DFT results

RuRhS₄ (P2₁/c), V_Ru⁰ defect, Ru-rich chemical potentials by r²SCAN → formation energy 1.22 eV
Cs₂B₁₂Br₁₂ (R-3) by r2SCAN+rVV10 → layer strain when freed 0.5 %, layer spacing in the crystal 7.61 Å, shortest contact between layers 3.96 Å
SrSbAsO6 (P312), (10-11) surface, ending in O over O and As, from the bulk band edges by r²SCAN → ionization potential 8.06 eV
K2IrF6 (P-3m1), (01-11) surface, ending in 2 F over F by r²SCAN → moment within spheres of topmost atoms (Ir) 0.50 μB